DFT-r2SCAN gives Fe₃NW₃ (Fd3̄m) a site magnetic moment (max.) of 2.58 μ_B, a magnetisation μ0M of 1.02 T, a modulus of the electron spin polarization P(EF) of 23 % and an energy of the lowest non-ferromagnetic order relative to the ferromagnetic state of 105 meV per magnetic atom. Experimentally, it has a saturation moment per atom of 0.326 μB (eta-6 carbide type, polycrystal, 5 K, SQUID magnetometry).